DFT results

Compound & Space group & System & Method & Remark & Result & measured \\
\hline
CsTaF3 & Pm-3m & - & HSE06 & - & formation energy from the elements -1.76 eV per atom & - \\
InPd & R-3m, no. 166 & - & LAK & - & computed band gap 0.00 eV & InPd (B2, Pm-3m): band gap = 0 eV (a metal, no gap) \\
GaInAg & Ima2, no. 46 & - & AM05 & doubtful: it includes the strain energy of another functional's geometry & formation energy from the elements -0.01 eV per atom & - \\
HfIn3Sc3Se8 & R-3m, no. 166 & - & GGA-PBEsol & without LO-TO splitting & highest phonon wavenumber at q = 0 (without LO–TO splitting) 269 1/cm & - \\
TaAg2AsO6 & P-1, no. 2 & using the Ag2VAsO6 cell parameters & HSE06 & - & computed band gap 3.24 eV & - \\
Mg2Al2S2Se3 & P-3m1 & -1.5% uniaxial strain along [1-100] & HSE06+D3 & - & computed band gap 2.25 eV & - \\
HfNBr & Pmmn, no. 59 & - & PET-OMAD-S+D3(BJ) (machine-learned potential) & - & average κ_L at 300 K 7.504 W/(m K); average lattice thermal conductivity of the isotopically pure crystal at 300 K 7.575 W/(m K) & - \\
AlSc6N7 & Immm, no. 71 & biaxially strained by -1.6% in the (001) plane & PET-OMAD-S (machine-learned potential) & - & frequency of the lowest Γ-point optical mode (negative values denote imaginary frequencies) 149.9 1/cm & - \\